First-principles data

We ran DD-RSH-CAM on interstitial Pd in rhombohedral indium monoselenide (remark: a lower state may be missing; less sure for a partly filled d or f shell; this method missed its lab check) and found that its transition level above valence band (+1/0) is 0.21 eV and its transition level below conduction band (+1/0) is 1.23 eV.